Simulation summary

| crystal | symmetry | system | theory | remark | result |
|---|---|---|---|---|---|
| ordered Mg$_{0.5}$Zn$_{0.5}$WO$_{4}$ | No. 3 | - | DFT-PBE | - | shortest distance from W to its first shell of neighbours 1.809 Å; longest distance from W to its first shell of neighbours 2.156 Å |
| W$_{3}$Re | No. 10 | - | DFT-PBEsol | - | shortest distance from W to its first shell of neighbours 2.701 Å; longest distance from W to its first shell of neighbours 2.723 Å |
| HfWTi$_{2}$O$_{8}$ | No. 6 | - | DFT (r2SCAN) | - | shortest distance from W to its first shell of neighbours 1.891 Å; longest distance from W to its first shell of neighbours 2.040 Å |
| HfWO$_{5}$ | No. 6 | - | DFT-PBE | - | shortest distance from W to its first shell of neighbours 1.802 Å; longest distance from W to its first shell of neighbours 2.110 Å |
| ordered W$_{0.375}$Mo$_{0.625}$ | No. 5 | - | DFT (r2SCAN) | - | shortest distance from W to its first shell of neighbours 2.734 Å; longest distance from W to its first shell of neighbours 2.744 Å |
| WPtS$_{4}$ | No. 10 | - | r²SCAN+rVV10 | - | shortest distance from W to its first shell of neighbours 2.384 Å; longest distance from W to its first shell of neighbours 2.428 Å |
| WMo5 | C2/m | - | DFT (r2SCAN) | - | shortest distance from W to its first shell of neighbours 2.733 Å; longest distance from W to its first shell of neighbours 2.737 Å |
| ordered WS$_{0.75}$Te$_{1.25}$ | No. 6 | - | r²SCAN+D3(BJ) | - | shortest distance from W to its first shell of neighbours 2.395 Å; longest distance from W to its first shell of neighbours 2.833 Å |
| monoclinic WO3 | P21/c | - | DFT-PBEsol | - | shortest distance from W to its first shell of neighbours 1.790 Å; longest distance from W to its first shell of neighbours 2.092 Å |
| ordered W$_{0.5}$Mo$_{0.5}$O$_{3}$ | - | isolated sheet | DFT-PBE | doubtful | shortest distance from W to its first shell of neighbours 1.690 Å |
| ordered W$_{0.375}$Mo$_{0.625}$N | No. 8 | - | DFT-PBE | - | shortest distance from W to its first shell of neighbours 2.146 Å; longest distance from W to its first shell of neighbours 2.224 Å |
| HfWO$_{4}$ | No. 4 | - | DFT (r2SCAN) | - | shortest distance from W to its first shell of neighbours 2.025 Å; longest distance from W to its first shell of neighbours 2.156 Å |
| W$_{2}$MoReTe$_{8}$ | No. 6 | - | PBE+D3(BJ) | - | shortest distance from W to its first shell of neighbours 2.677 Å; longest distance from W to its first shell of neighbours 2.892 Å |
| ordered W$_{0.8}$Mo$_{0.2}$C | No. 8 | - | DFT (r2SCAN) | - | shortest distance from W to its first shell of neighbours 2.195 Å; longest distance from W to its first shell of neighbours 2.204 Å |
| NbW2CN2 | Cm | - | DFT-PBEsol | - | shortest distance from W to its first shell of neighbours 2.161 Å; longest distance from W to its first shell of neighbours 2.216 Å |
| W3MoS5Se3 | Pm | - | rev-vdW-DF2 | - | shortest distance from W to its first shell of neighbours 2.402 Å; longest distance from W to its first shell of neighbours 2.545 Å |